Computed values

Cu7P (Fm-3m), neutral Cu vacancy (next to 10 Cu and 2 P), 32-atom cell
functional: r2SCAN meta-GGA
density of states N(E) averaged over approximately E_F ± 0.4 eV: 0.272 states/eV per atom

FeCo4, (0001) film, about 8 Å thick ({111} on the underlying cubic axes), with Ni for the outermost Co
functional: rev-vdW-DF2+SOC
calculated bandgap energy: 0.00 eV